Calculated properties

Within r²SCAN+rVV10, BeInPO4 [No. 33] is found to have a largest coupling of a longitudinal thickness vibration of 2.7 %, a largest longitudinal piezoelectric strain coefficient of 7.4 pC/N, a largest longitudinal piezoelectric stress coefficient of 0.86 C/m², a largest transverse coefficient e31,f of a clamped film of 0.42 C/m², a largest longitudinal piezoelectric voltage coefficient of 31.8 mV m/N and a largest harvesting figure e31,f²/ε of 1.0 GPa.